Task: estimate the ωB97M-V//ωB97X-D3(BJ) result for B(NH2)2⁺ formation from gaseous BH(NH2)2⁺ by neutral loss of H (remark: not checked against measurements).
Answer: dissociation energy D_0 0.93 eV

Task: estimate the r2SCAN result for an H atom (of a hydroxyl; nearest O at 0.991 and 1.75 Å; its O has In at 2.17 Å (which has 5 O), In at 2.23 Å (6 O)) at interstitial H (charge -1; as a hydroxyl; nearest metals In at 2.6 Å, In at 2.8 Å, Ga at 2.9 Å, Ga at 3.0 Å and Ga at 3.4 Å) in amorphous ternary oxide containing indium and gallium in a mole ratio of 1 to 2 (remark: such values missed their lab check, which had only other elements; a learned potential made the glass; metals trap two of the electrons, and in HSE06 such forms are almost never as stable as charge +1).
Answer: ²H quadrupole coupling constant C_Q 0.219 MHz and EFG asymmetry parameter η 0.06